{"compound": "unsupported 8-cation-layer HfO2 (001) slab cleaved from the tetragonal P42/nmc phase", "system": "indexed on a 3.6 × 3.6 × 5.2 Å cell, in-plane lattice relaxed, with areas as cut, bare", "method": "LDA on r2SCAN+rVV10 geometries", "remark": "not checked against measurements", "energy of the parent bulk crystal relative to the bulk monoclinic (P21/c) phase [meV per cation]": 114.6}